First-principles data

## diamond-cubic Ge, Al interstitial defect, in the q = +1 charge state
HSE06 hybrid DFT results
remark: from a small supercell, whose images affect the defect strongly
interatomic separation r(Al-Ge) for the 4 Ge atoms closest to Al: 2.59 Å
Al–Ge stretching force constant for the 4 nearest Ge neighbors: 4.1 eV/Å²
d(Al–Ge) for the 5th–10th nearest Ge atoms: 2.88 Å
k_stretch(Al–Ge) for the 5th–10th nearest Ge: 1.7 eV/Å²